Crystal  Symmetry  System  Method  Remark  Result
F$_{4}$NiSr(010) surface  No. 36  t$_{film}$ = 21.5 Å  LDA  not the ground state  valence band maximum below the vacuum level 5.2 eV
ZrVO4  C2/m  -  PET-OMat-S (machine-learned potential)  -  bulk elastic modulus 144 GPa